Simulation summary

Formula  Functional  Stretched N-H bond length in the TS geometry (bond breaking) [Å]  dTS(H-O), forming bond [Å]  ν_imag of the transition state (magnitude, slab frozen) [cm^-1]  q_Bader(ads) at the TS [e]  ZPE difference between transition state and initial state [eV]
reaction NH* + O* → OH* + N* on Al-terminated γ-TiAl(110)  rev-vdW-DF2  1.51  1.12  511  -3.07  -0.10